DFT results

Formula  Symmetry  Method  net magnetization [Bohr magnetons per atom]
Ag3MgF6  P21/c  r2SCAN meta-GGA  0.10
Cs2Co3RhF12  #12  r2SCAN+U  0.16
Ca2Ni15Al2  #166  r2SCAN meta-GGA  0.31
K4NaNi3F12  Im-3m  r2SCAN+U  0.00
TiNbAuZn  #47  r2SCAN meta-GGA  0.00
AuCu3-type GdSn3  -  r2SCAN meta-GGA  0.00
Y2Co3Si5  C2/c  r2SCAN meta-GGA  0.00
Na3Fe2SnO6  #5  r2SCAN+U  0.00
GaTi2Te4  C2/m  r2SCAN+rVV10  0.00
EuY3Se4  #47  r2SCAN meta-GGA  0.00
TiCrGe  P-62m  r2SCAN meta-GGA  0.58
C24H24MnN6O10  #2  r2SCAN+rVV10  0.08
RbPbFeBr5  #15  r2SCAN+U+rVV10  0.00
Y6PtTe3Se2  C2/m  r2SCAN+rVV10  0.04
Sc2HCl3  #12  r2SCAN+rVV10  0.17
Rb3CuBr5  #97  r2SCAN+U+rVV10  0.11